DFT results

Formula	Space group	System	Theory	Remark	Result
Heusler VNi₂Al	-	substitutional Sn on the Al site, sublattice concentration 1/8	r2SCAN+SOC	-	D(E) averaged from about 0.4 eV below to about 0.4 eV above E_F 0.901 states/eV per atom
orthorhombic TaMo₃Se₈	#25	substitutional S on the Se site (site 3 of 4), sublattice concentration 1/16	r2SCAN+D3(BJ)	doubtful: the cells may differ in a second way, such as a distortion that only some of them made, so their differences needn't come from the stated change	D(E) averaged from about 0.4 eV below to about 0.4 eV above E_F 0.248 states/eV per atom
hexagonal FeB	#187	-	HISS	-	D(E) averaged from about 0.4 eV below to about 0.4 eV above E_F 0.259 states/eV per atom
hexagonal CoNi₂InSb	#187	neutral Ni-on-Sb antisite, supercell of 30 atoms	PBEsol	-	D(E) averaged from about 0.4 eV below to about 0.4 eV above E_F 0.938 states/eV per atom; spin polarization around the Fermi energy -18.11 %; net spin magnetization integrated over the cell 4.261 μ_B; maximum local spin moment 0.855 μ_B
PdAuIn2	P4/mmm	Pt substituting for Pd, 1 in 8	r2SCAN	-	D(E) averaged from about 0.4 eV below to about 0.4 eV above E_F 0.258 states/eV per atom
6H-BaRuO₃	#194	substitutional Y on the Ba site (site 1 of 2), sublattice concentration 1/6	HSE06	doubtful	D(E) averaged from about 0.4 eV below to about 0.4 eV above E_F 0.247 states/eV per atom
tetragonal Sr₈Sb₅Te	#82	substitutional Bi on the Sb site (site 1 of 2), sublattice concentration 1/10	r2SCAN	-	D(E) averaged from about 0.4 eV below to about 0.4 eV above E_F 0.547 states/eV per atom
TiNb7	I4/mmm	Ta substituting for Nb (site 2 of 3), 1 in 28	HSE06	-	D(E) averaged from about 0.4 eV below to about 0.4 eV above E_F 1.239 states/eV per atom